According to PET-OMat-S (machine-learned potential), a neutral missing Li atom (v_Li) in KLiHfN2 [Pmm2] (30-atom cell, from the pure elements) has a formation energy of 2.39 eV.
According to rev-vdW-DF2, a neutral missing W atom (v_W) (site 2 of 3) in TaW3S7Se [P3m1] (36-atom cell, from the pure elements) (remark: doubtful: it includes the strain energy of another functional's geometry) has a formation energy of 5.72 eV.
At the GGA-PBEsol level, a neutral missing Mo atom (v_Mo) in C11b MoSi2 (27-atom cell, Mo-rich) shows a formation energy of 4.01 eV.
At the GGA-PBEsol level, a neutral missing O atom (v_O) in Bi2O2Se [I4/mmm] (25-atom cell, from the pure elements) (remark: doubtful: it includes the strain energy of another functional's geometry) shows a formation energy of 3.30 eV.